r2SCAN+U gives CaCoF$_{6}$ (P$\bar{1}$) (remark: the magnetic order is undecided) a net magnetic moment of 0.00 μB per atom.